Q: What does vdW-DF2 give for niobium triselenide [P2₁/m, No. 11]?
A: The total magnetic moment per atom is 0.00 Bohr magnetons per atom.

Task: estimate the r²SCAN result for Nd3Te4 [I-43d] (remark: 4f moments left out).
Answer: total magnetic moment per atom 0.00 Bohr magnetons per atom